Calculated properties

## reaction of the F⁻ anion with Si(NH₂)₃–CH₂SiH₃ (model compound for SiCN) that cleaves the Si–C linkage in water, 3 additional explicit water molecules, 1 M etchant, associative mechanism
DLPNO-CCSD(T)/CBS//B3LYP-D4 plus ωB97M-V/SMD solvation results
remark: this method missed its lab check
effective activation Gibbs energy at 25 °C (maximum rise above the lowest preceding minimum, reactants included): 148.9 kJ/mol
log10 of the Eyring rate constant per bond (s⁻¹) at 25 °C and 1 M etchant: -13.3

## HF₂⁻-mediated Si–N bond breaking in the Si(NHSiH₃)₂(NH₂)-NH₂ cluster model of silicon nitride in water, 1 M etchant, 3 more waters treated explicitly, associative channel, distinct from the lowest-lying path found
LC-ωPBE-D3(BJ)/SMD//B3LYP-D4 results
remark: this method missed its lab check; ωB97M-V's Si-N barriers are far below those from measured etch rates
effective activation Gibbs energy at 25 °C (maximum rise above the lowest preceding minimum, reactants included): 37.1 kJ/mol

## aqueous cleavage of the Si-Si bond of SiH3-SiH3 (a cluster model of silicon) by HO2⁻ (keeping its O-O bond), 3 additional explicit water molecules, 1 M etchant, associative mechanism
r2SCAN-D4/SMD//B3LYP-D4 results
remark: this method missed its lab check
effective activation Gibbs energy at 25 °C (maximum rise above the lowest preceding minimum, reactants included): 59.9 kJ/mol
log10 of the Eyring rate constant per bond (s⁻¹) at 25 °C and 1 M etchant: 2.3

## cleavage of the Ge–Ge bond in GeH₂(OH)-GeH₃ (Ge cluster model) by HF in aqueous solution, 3 additional explicit water molecules, 1 M etchant, associative mechanism
ωB97M-V/SMD//B3LYP-D4 results
remark: this method missed its lab check; ωB97M-V's barriers for Ge and SiGe are far above those from measured etch rates
effective activation Gibbs energy at 25 °C (maximum rise above the lowest preceding minimum, reactants included): 140.8 kJ/mol
log10 of the Eyring rate constant per bond (s⁻¹) at 25 °C and 1 M etchant: -11.9
dilute-limit log k at 25 °C (k = second-order Eyring rate constant per bond in M⁻¹ s⁻¹): -11.9

## aqueous cleavage of the Si-N bond of SiCl(OH)2-NHSiH3 (a cluster model of nitride with leftover Cl) by acid hydrolysis with H3O⁺, 3 additional explicit water molecules, 1 M etchant, associative mechanism
ωB97M-V/SMD//B3LYP-D4 results
remark: this method missed its lab check; ωB97M-V's Si-N barriers are far below those from measured etch rates
effective activation Gibbs energy at 25 °C (maximum rise above the lowest preceding minimum, reactants included): 54.2 kJ/mol
log10 of the Eyring rate constant per bond (s⁻¹) at 25 °C and 1 M etchant: 3.3
dilute-limit log k at 25 °C (k = second-order Eyring rate constant per bond in M⁻¹ s⁻¹): 3.3

## acidic Si–N hydrolysis (cluster: Si(CH₃)(OH)₂-NHSiH₃, model for: SiCN, etchant: aq. H₃O⁺), 3 additional explicit water molecules, 1 M etchant, associative mechanism
LC-ωPBE-D3(BJ)/SMD//B3LYP-D4 results
remark: this method missed its lab check; ωB97M-V's Si-N barriers are far below those from measured etch rates
effective activation Gibbs energy at 25 °C (maximum rise above the lowest preceding minimum, reactants included): 44.2 kJ/mol
log10 of the Eyring rate constant per bond (s⁻¹) at 25 °C and 1 M etchant: 5.0

## the aqueous cleavage of the Sc-O bond of Sc(OH)F(H2O)-OSc(OH)2(H2O) (a cluster model of Sc2O3) by HF with H3O⁺, 3 further explicit waters, etchant at 1 mol/L, its parts already together, a path on which the metal first binds the new group
r2SCAN-D4/SMD//B3LYP-D4 results
remark: this method missed its lab check; the metal has fewer neighbors than in many solids, so may react far more easily than its film; the metal may hold too few waters; ωB97M-V's barriers on metals are below measured ones; forms with a further bridge, which can be much lower, were left out
effective activation Gibbs energy at 25 °C (maximum rise above the lowest preceding minimum, reactants included): 45.3 kJ/mol
lg(k/s⁻¹) per bond from Eyring theory at 25 °C and c(preassociated etchant) = 1 mol/L: 4.9

## aqueous Ti(OH)₃-OTi(OH)₃ + HF + H₃O⁺ reaction (Ti–O cleavage, TiO₂ cluster model), route starting with metal binding of the new group, in 1 M pre-associated etchant with 3 extra explicit solvent waters
LC-ωPBE-D3(BJ)/SMD//B3LYP-D4 results
remark: this method missed its lab check; the metal has fewer neighbors than in many solids, so may react far more easily than its film; the metal may hold too few waters; ωB97M-V's barriers on metals are below measured ones; forms with a further bridge, which can be much lower, were left out
effective activation Gibbs energy at 25 °C (maximum rise above the lowest preceding minimum, reactants included): 47.5 kJ/mol
lg(k/s⁻¹) per bond from Eyring theory at 25 °C and c(preassociated etchant) = 1 mol/L: 4.5